the reaction Rh(EtCp)(cod)* → Rh(cyclo[CH2CH2CHCHCH2CHCHCH])(EtCp)* + H* on Rh(211), cod: 1,5-cyclooctadiene | RPBE//rev-vdW-DF2 (remark: this method puts whole depositions too far uphill) | reaction energy E_rxn, non-interacting separate adsorbates -0.86 eV
amorphous InGaZnO4 of low density (5.24 g/cm³), O atom (bonded to 1 Ga and 3 Zn at 1.90 to 2.04 Å), defect-free, quenched sample 7 | r²SCAN (remark: such values missed their lab check; a learned potential made the glass) | ¹⁷O quadrupole coupling C_Q (eQV_zz/h) -1.33 MHz | asymmetry parameter η of the electric field gradient tensor 0.11
bare Mo(110), ordered monolayer of the carboxylic acid C12H24O3 (R-COOH → RCOO* + ½ H2, R = 11-hydroxyundecyl), 4.77 molecules per nm², 1 per cell | optB88-vdW on rev-vdW-DF2 geometries (remark: this kind of calculation missed its lab check; such changes were mostly too negative; noisy by about 0.05 eV; a carboxylate has bent over, and binds through its carbon too) | WF shift vs. uncoated substrate -0.64 eV
NiHCl* → NiCl* + H* on Ni(111) | harmonic transition-state theory on RPBE//rev-vdW-DF2 | log10 of the forward rate constant in s⁻¹ at 200 °C 10.9 | log10 of the forward rate constant in s⁻¹ at 300 °C 11.3 | log10 of the forward rate constant in s⁻¹ at 400 °C 11.6 | log10 of the reverse reaction rate per site in s⁻¹ at unit coverages and 300 °C 12.5
c-In2O3, Li replacing In, In site, CN = 6 (O), d_avg = 2.19 Å, M = 1 μB (q = +1), 0 μB (q = 0) | DD-r2SCAN (remark: the same atoms are lower as another defect; such values missed their lab check) | vertical luminescence energy for conduction-band electron capture, initial defect charge +1 1.13 eV | vertical absorption energy for exciting an electron from the defect at charge 0 to the conduction band 3.17 eV
zinc-blende GaAs in F-43m, Er on Ga's site, neutral | PBEsol (remark: from a small supercell, whose images affect the defect strongly) | interatomic separation r(Er-As) for the 4 As atoms closest to Er 2.68 Å | spring constant along the Er–As axis for each of the 4 nearest As atoms 7.4 eV/Å²
WO2F2(a) → WOF2(a) + O(a) on the Si-terminated (112) face of the tetragonal polymorph of WSi2 | rev-vdW-DF2 (remark: this method puts whole depositions too far uphill; the surface itself rearranges) | reaction energy E_rxn, non-interacting separate adsorbates 0.82 eV
wurtzite GaN doped with Hf (18.8% of cation sites), charge-compensated by cation vacancies (6.25% of cation sites), fully relaxed, single Ga36Hf9N48 SQS, single domain | PBEsol (remark: the same calculation in r2SCAN+rVV10 missed its lab check; functionals disagree widely) | piezoelectric charge constant d33 9.0 pm/V | substrate-clamped piezoelectric response d33,f along c 5.53 pm/V
Re adatom on free-standing 1H-TaS2 monolayer with a Ta monovacancy, at the global energy minimum | rev-vdW-DF2 | atom-to-midplane distance of the sheet 0.00 Å | Re Bader charge 0.84 e | local magnetic moment on the Re atom from Hirshfeld partitioning 0.00 μ_B | total magnetisation 0 μ_B | shortest Re-S distance 2.43 Å | shortest Re-Ta distance 3.23 Å
surface reaction CNH2_ads → NH2_ads + C_ads at the Al/Ir-terminated (110) surface of IrAl | RPBE//rev-vdW-DF2 (remark: the surface itself rearranges) | activation energy from the adsorbed reactant 1.71 eV
(Sr, Ta) co-doped anatase TiO2 (1 Sr_Ti + 2 Ta_Ti in 16 f.u.), most stable of the configurations tested, unstressed, C2 space group | PBEsol (remark: not checked against measurements) | softest optical mode frequency at Γ (48 atoms per cell, LO-TO splitting not included) 50 1/cm | highest Γ-point optical phonon frequency (48-atom cell, without LO-TO splitting) 934 1/cm
a-In–Ga–Zn–O with cation ratio In:Ga:Zn = 2:1:1, 12 non-hydroxyl O atoms (those within 4 Å of the defect) at interstitial H (charge +1; as a hydroxyl; nearest metals In at 2.6 Å, In at 2.8 Å, Ga at 2.8 Å, In at 2.9 Å and Ga at 3.1 Å) | r²SCAN (remark: not checked against measurements; a learned potential made the glass; without the cell's charged background, about 0.2 eV higher per unit of positive charge) | mean O 1s binding energy shift in the initial-state approximation, relative to the same atoms without the defect 0.19 eV
tetragonal Hf0.5Zr0.5O2 in P42/nmc with La at 3.12% and Ga at 3.12% of the cation sites and O vacancies at 1.56% of the O sites for charge neutrality, zero stress, one Hf15Zr15LaGaO63 special quasirandom structure (SQS) | LDA (remark: not checked against measurements) | shortest cell edge in the pseudocubic setting 5.046 Å | intermediate-length cell edge in the pseudocubic setting 5.046 Å | largest pseudocubic lattice parameter 5.078 Å
CoSi2, open step along [11-2] on the (111) surface, fluorite structure, unreconstructed, terrace ending in a whole Si-Co-Si layer, one layer high, from the vicinal (375) surface with terraces 9.4 Å wide, second lowest-energy edge termination in PBEsol at midway chemical potentials, whose least coordinated atom is Si with 5 neighbours, stoichiometric | r2SCAN+rVV10 on rescaled PBEsol geometries (remark: this method missed its lab check) | step energy per repeat unit along the edge 1829 meV | step line energy 281.4 meV/Å
the gas-phase dissociative electron attachment e⁻ + CrOF → CrO⁻ + F | CCSD(T)//ωB97X-D3(BJ) (remark: not checked against measurements; some of this molecule's thresholds have a large triples correction; a ground state's spin is unsure) | thermodynamic threshold (T = 0 K) 4.68 eV
amorphous Al2O3 with 7.2 OH/nm², phenylphosphonic acid adsorbed, 1.11 nm² surface unit cell | transition-state theory on rev-vdW-DF2//r2SCAN+rVV10 (remark: not checked against measurements; includes a surface proton's move; one patch of a glass that a learned potential made; the slab has a lower form) | k_B T² d ln k_des/dT for molecular desorption at 250 °C 2.30 eV | log10 of the rate coefficient for molecular desorption in s⁻¹ at 150 °C -6.8 | log10 of the rate coefficient for molecular desorption in s⁻¹ at 250 °C -1.6 | log10 of the rate coefficient for molecular desorption in s⁻¹ at 350 °C 2.0 | log10 of the rate coefficient for molecular desorption in s⁻¹ at 450 °C 4.5
gaseous Ru(allyl)Cl(CO)2⁺, doublet, cation of: (allyl)dicarbonylchlororuthenium | ωB97X-D3(BJ) | smallest C-Ru-allyl angle 98 degrees | largest C-Ru-allyl angle 118 degrees | Cl-Ru-allyl angle 135 degrees
an O vacancy in a stack of monoclinic HfO2(010) between Mo(110) electrodes, 4.0 Å from the electrode's outer plane at interface 1, in the monoclinic HfO2, at a site bonded to 4 Hf, 9.4×10¹³ per cm² | LAK (remark: one site in one model; only its sign was checked against measurements) | ΔSBH for electrons (positive = increase in effective work function) 0.00 eV
the reaction CH2CHCHCHO* + O* → CH2CHCHCO* + OH* on Ir(211) | RPBE//rev-vdW-DF2 (remark: a much lower path may exist) | E_a relative to separately adsorbed reactants 2.57 eV
4H-SiC, H interstitial defect next to a H interstitial defect, 4H polytype, charge -1, spin 1/2, about C1 symmetry, nucleus: Si with 4 C at 1.89 to 1.90 Å and 1 H at 1.95 Å, 1.95 Å from the atom with the most spin | HSE06 (remark: this charge is never the stable one; the isotropic part lacks core polarization) | ²⁹Si isotropic hf coupling (A_xx + A_yy + A_zz)/3 -29.7 MHz | A_dip(²⁹Si) (A∥ = A_iso + 2A_dip) 0.52 MHz
Pd2Al3 in P-3m1, jump of one host Pd atom into a neighboring Pd vacancy, 2.93 Å jump with fractional vector 0.33, 0.67, -0.31 | RPBE (remark: not checked against measurements) | migration barrier 2.15 eV
Cu in Fm-3m, S at a substitutional site, 108-atom host supercell | r²SCAN (remark: so small an offset may be numerical) | off-center displacement of S 0.05 Å
clean Ru(0001), reaction Ru(chd)(CO)3 → Ru(chd)(CO)3* (between the inhibitors; Ru(chd)(CO)3 = tricarbonyl(1,3-cyclohexadiene)ruthenium) at a full inhibitor layer of trimethoxy(propyl)silane (bound by Si(nPr)(OMe)3 → SiC6H15O3* + ½ H2; 1.9 per nm²), supercell area 1.57 nm², p_gas = 10 Pa | transition-state theory on optB88-vdW//r2SCAN+rVV10 (remark: not checked against measurements; from a constrained structure, not a true saddle; the inhibitors move aside, over an unknown barrier; the top may be a constrained point on the way into the layer; with estimated vibrations) | base-10 logarithm of the per-site net rate in s⁻¹ at 150 °C, assuming no competing reactions -10.4 | base-10 logarithm of the per-site net rate in s⁻¹ at 250 °C, assuming no competing reactions -8.8 | base-10 logarithm of the per-site net rate in s⁻¹ at 350 °C, assuming no competing reactions -7.7
the aqueous cleavage of the Ge-O bond of GeH2(GeH3)-OH (a cluster model of germanium) by F⁻, 3 further explicit waters, etchant at 1 mol/L, associative path | ωB97M-V/C-PCM//B3LYP-D4 (remark: this method missed its lab check; the change with temperature is unreliable; rough, as its top isn't a saddle) | log10 of the Eyring rate constant per bond (s⁻¹) at 80 °C and 1 M etchant -0.9